Calculated properties

| formula | system | functional | remark | electronic reaction energy [eV] | reaction free energy with each gas at 1 bar (200 °C) [eV] | reaction free energy with each gas at 1 bar (300 °C) [eV] | reaction free energy with each gas at 1 bar (400 °C) [eV] |
|---|---|---|---|---|---|---|---|
| reaction Ru(dmbd)(CO)3(g) + 4 chd(g) → Ru(s) + 2/3 dmbd(g) + 14/3 C6H6(g) + 1/3 CH3CCH(g) + 3 H2O(g) | chd: 1,3-cyclohexadiene, dmbd: 2,3-dimethylbutadiene | rev-vdW-DF2 | this method missed its lab check, putting depositions too far uphill | -2.23 | -4.53 | -4.98 | -5.43 |